## a-Hf0.78Ba0.22O1.78
r2SCAN+rVV10 results
remark: a learned potential made the glass
harmonic phonon specific heat at 100 K: 0.129 kJ/(kg K)
harmonic phonon specific heat at 150 K: 0.182 kJ/(kg K)
harmonic phonon specific heat at 200 K: 0.223 kJ/(kg K)
harmonic phonon specific heat at 250 K: 0.252 kJ/(kg K)
harmonic phonon specific heat at 300 K: 0.274 kJ/(kg K)
harmonic phonon specific heat at 400 K: 0.302 kJ/(kg K)

## a-In0.66Mg0.29Ge0.05O1.38
r2SCAN+rVV10 results
remark: a learned potential made the glass; this method failed its lab check; its conductivities tend to be low
Allen-Feldman thermal conductivity at 100 K: 0.417 W/(m K)
Allen-Feldman thermal conductivity at 150 K: 0.562 W/(m K)
Allen-Feldman thermal conductivity at 200 K: 0.665 W/(m K)
Allen-Feldman thermal conductivity at 250 K: 0.735 W/(m K)
Allen-Feldman thermal conductivity at 400 K: 0.841 W/(m K)
Allen-Feldman thermal conductivity at 500 K: 0.872 W/(m K)

## a-Ge36Sb16Si17Te31
r2SCAN+rVV10 results
remark: a learned potential made the glass
harmonic phonon specific heat at 500 K: 0.271 kJ/(kg K)
harmonic phonon specific heat at 600 K: 0.273 kJ/(kg K)

## a-O0.6667Te0.3333, interstitial N atom
DFT-HSE06 results
remark: this method failed its lab check; a learned potential made the glass; often metastable
std. dev. of the -1/-2 charge transition level (above VBM, over sites): 0.24 eV

## a-Hf0.51Zr0.23Nb0.18Si0.08O2.09
r2SCAN+rVV10 results
remark: a learned potential made the glass
mass density ρ_m: 7.002 g cm⁻³
E: 123.072 GPa
average cation CN: 6.214
average bond distance: 2.070 Å
formation energy per atom: -3.460 eV per atom

## a-Sn0.46In0.32Zn0.22O1.62
r2SCAN with HSE06's shift results
remark: a learned potential made the glass
RI at 633 nm: 2.110

## a-Ta0.42Hf0.3Sr0.15Zr0.13O2.06
r2SCAN+rVV10 results
remark: a learned potential made the glass
harmonic phonon specific heat at 100 K: 0.136 kJ/(kg K)
harmonic phonon specific heat at 150 K: 0.198 kJ/(kg K)
harmonic phonon specific heat at 200 K: 0.245 kJ/(kg K)
harmonic phonon specific heat at 250 K: 0.281 kJ/(kg K)
harmonic phonon specific heat at 300 K: 0.308 kJ/(kg K)
harmonic phonon specific heat at 400 K: 0.342 kJ/(kg K)

## a-O0.5714In0.1429Ga0.1429Zn0.1429, Sr on the In site, average over sites
DFT-HSE06 results
remark: this method missed its lab check; a learned potential made the glass; only 1 of 6 sites gave a value
vertical (Franck–Condon) -1 → 0 transition level above the VBM: 0.18 eV
energy separation from the vertical -1 → 0 level up to the conduction band edge: 2.59 eV

## a-Si0.5K0.25P0.25O1.75
r2SCAN+rVV10 results
remark: a learned potential made the glass
dens.: 2.31 g cm⁻³

## amorphous Al65Hf35 oxide
r2SCAN+rVV10 results
remark: a learned potential made the glass; this method failed its lab check; its conductivities tend to be low
Allen-Feldman thermal conductivity at 100 K: 0.388 W/(m K)
Allen-Feldman thermal conductivity at 150 K: 0.593 W/(m K)
Allen-Feldman thermal conductivity at 200 K: 0.759 W/(m K)
Allen-Feldman thermal conductivity at 250 K: 0.885 W/(m K)
Allen-Feldman thermal conductivity at 400 K: 1.10 W/(m K)
Allen-Feldman thermal conductivity at 500 K: 1.17 W/(m K)

## a-In0.89W0.11O1.67
r2SCAN+rVV10 results
remark: a learned potential made the glass
electronic dielectric constant: 4.49
total static dielectric constant: 18.0

## a-Zn0.77In0.13Si0.1O1.165
r2SCAN+rVV10 results
remark: a learned potential made the glass
Born effective charge averaged over In atoms: 3.11 e
Born effective charge averaged over O atoms: -2.00 e
Born effective charge averaged over Si atoms: 3.17 e
Born effective charge averaged over Zn atoms: 2.09 e

## a-Si0.42B0.29Ge0.18Al0.11O1.8
r2SCAN+rVV10 results
remark: a learned potential made the glass
mass density ρ_m: 2.480 g cm⁻³
E: 53.412 GPa
average cation CN: 3.712
average bond distance: 1.599 Å
formation energy per atom: -2.627 eV per atom

## amorphous Ta2O5, Ti on Ta's site
DFT-HSE06 results
remark: this method missed its lab check; a learned potential made the glass
σ[ε_vert(0→-1) − E_VBM] over sites: 0.15 eV
σ[ε_vert(-2→-1) − E_VBM] over sites: 0.38 eV

## amorphous Hf57La43 oxide
r2SCAN+rVV10 results
remark: a learned potential made the glass
harmonic phonon specific heat at 500 K: 0.334 kJ/(kg K)
harmonic phonon specific heat at 600 K: 0.343 kJ/(kg K)

## a-Zn0.75In0.17Sn0.08O1.17
r2SCAN+rVV10 results
remark: a learned potential made the glass; this method failed its lab check; its conductivities tend to be low
Allen-Feldman thermal conductivity at 100 K: 0.473 W/(m K)
Allen-Feldman thermal conductivity at 150 K: 0.606 W/(m K)
Allen-Feldman thermal conductivity at 200 K: 0.694 W/(m K)
Allen-Feldman thermal conductivity at 250 K: 0.753 W/(m K)
Allen-Feldman thermal conductivity at 400 K: 0.841 W/(m K)
Allen-Feldman thermal conductivity at 500 K: 0.866 W/(m K)

## a-As44Te56
r2SCAN+D3 results
remark: a learned potential made the glass
formation energy per atom: 0.116 eV per atom

## a-B0.57Mg0.19Al0.18Si0.06O1.435
r2SCAN+rVV10 results
remark: a learned potential made the glass
harmonic phonon specific heat at 100 K: 0.304 kJ/(kg K)
harmonic phonon specific heat at 150 K: 0.477 kJ/(kg K)
harmonic phonon specific heat at 200 K: 0.626 kJ/(kg K)
harmonic phonon specific heat at 250 K: 0.753 kJ/(kg K)
harmonic phonon specific heat at 300 K: 0.860 kJ/(kg K)
harmonic phonon specific heat at 400 K: 1.03 kJ/(kg K)

## amorphous ZrSiO4, O vacancy, mean over sites
DFT-HSE06 results
remark: this method missed its lab check; a learned potential made the glass
vertical (Franck–Condon) +1 → +2 transition level above the VBM: 2.14 eV
energy separation from the vertical +1 → +2 level up to the conduction band edge: 3.39 eV
vertical (Franck–Condon) 0 → +1 transition level above the VBM: 1.30 eV
energy separation from the vertical 0 → +1 level up to the conduction band edge: 4.31 eV
vertical (Franck–Condon) -1 → 0 transition level above the VBM: 4.02 eV
energy separation from the vertical -1 → 0 level up to the conduction band edge: 1.59 eV

## a-Si0.52La0.25Mg0.23O1.645
r2SCAN+rVV10 results
remark: a learned potential made the glass; this method failed its lab check; its conductivities tend to be low
Allen-Feldman thermal conductivity at 100 K: 0.376 W/(m K)
Allen-Feldman thermal conductivity at 150 K: 0.518 W/(m K)
Allen-Feldman thermal conductivity at 200 K: 0.616 W/(m K)
Allen-Feldman thermal conductivity at 250 K: 0.684 W/(m K)
Allen-Feldman thermal conductivity at 400 K: 0.800 W/(m K)
Allen-Feldman thermal conductivity at 500 K: 0.840 W/(m K)

## a-Si0.6La0.24Al0.16O1.8
r2SCAN+rVV10 results
remark: a learned potential made the glass; this method failed its lab check; its conductivities tend to be low
Allen-Feldman thermal conductivity at 100 K: 0.375 W/(m K)
Allen-Feldman thermal conductivity at 150 K: 0.511 W/(m K)
Allen-Feldman thermal conductivity at 200 K: 0.606 W/(m K)
Allen-Feldman thermal conductivity at 250 K: 0.676 W/(m K)
Allen-Feldman thermal conductivity at 400 K: 0.800 W/(m K)
Allen-Feldman thermal conductivity at 500 K: 0.845 W/(m K)

## a-Zr0.57Mg0.29La0.14O1.64
r2SCAN+rVV10 results
remark: a learned potential made the glass
electronic dielectric constant: 4.18
total static dielectric constant: 21.5

## a-Hf0.55Ta0.38Si0.07O2.19
DFT-r2SCAN results
remark: a learned potential made the glass
static relative permittivity ε_r: 16.989

## a-Ta0.84La0.16O2.34
r2SCAN+rVV10 results
remark: a learned potential made the glass; this method failed its lab check; its conductivities tend to be low
Allen-Feldman thermal conductivity at 600 K: 0.759 W/(m K)